compound; space group; case; method; remark; result
cubic Cr4InTe8; F-43m; tetrahedral magnetic structure; DFT-HSE06; -; calculated energy band gap 0.00 eV
trigonal Ga4Al4TeSe7; P3m1; (0001)-plane biaxial strain: -1.5%; r2SCAN+D3(BJ); -; "direction-averaged hole mass mh (harmonic mean) 0.274 m0; energy difference ΔE with respect to the unstrained lattice 4.617 meV/atom; ⟨σ∥⟩ (tension positive) -1.921 GPa"
CoMoSe4; P2/c; -; DFT-HSE06; -; average DOS within approximately ±0.4 eV of the Fermi level 0.357 states/eV per atom
hexagonal IrCu11; P-62m; (11-20)-plane biaxial strain: +1.5%; DFT-r2SCAN; -; relative change in the (11-20) interplanar spacing -1.578 %
TeP2; P-3m1; at 1 GPa; rev-vdW-DF2; -; average DOS within approximately ±0.2 eV of the Fermi level 0.168 states/eV per atom
orthorhombic Fe4PtNi; Cmmm; (001)-plane biaxial strain: +1.6%; DFT-PBEsol; -; "average DOS within approximately ±0.2 eV of the Fermi level 0.940 states/eV per atom; DOS spin polarization near EF -16.68 %; largest on-site spin moment 2.587 Bohr magnetons; energy difference ΔE with respect to the unstrained lattice 2.056 meV/atom; ⟨σ∥⟩ (tension positive) 1.951 GPa"
trigonal WVSTe3; P3m1; -; r2SCAN+rVV10; -; cell volume per atom 23.8 A^3/atom
tetragonal UPdAs2; P4/nmm; -; DFT (LDA); doubtful: it includes the strain energy of another functional's geometry; formation enthalpy -0.60 eV/atom
orthorhombic In4B3P7; Imm2; -; DFT-PBEsol; -; cell volume per atom 18.4 A^3/atom
tetragonal Sc4CAs2; I4/mmm; -; WC; -; calculated energy band gap 0.00 eV
monoclinic MgTi2N; C2/m; in the unit cell of MgZr2N; DFT-PBEsol; -; "average DOS within approximately ±0.2 eV of the Fermi level 0.827 states/eV per atom; average Fermi velocity 2.514 10⁵ m/s"
monoclinic Sr3MoO6; C2/m; pressure: 20 GPa; DFT-HSE06; -; calculated energy band gap 3.81 eV
cubic Zr4Co7Ge6; Im-3m; -; DFT-r2SCAN; -; formation enthalpy -0.56 eV/atom
monoclinic tritin tetroxide (Sn3O4); P2_1/c; [001] axis strained by +1.5%, remaining dimensions unchanged; LAK; -; electron effective mass m* 0.55 m0
monoclinic C16H6F4N2O2; P2_1/c; pressure: 2 GPa; HSE06+D3(BJ); doubtful; direction-averaged hole mass mh (harmonic mean) 4.408 m0
orthorhombic copper metasilicate (CuSiO3); Pmma; (001)-plane biaxial strain: -2.4%; DFT (LDA); not the ground state; largest on-site spin moment 0.634 Bohr magnetons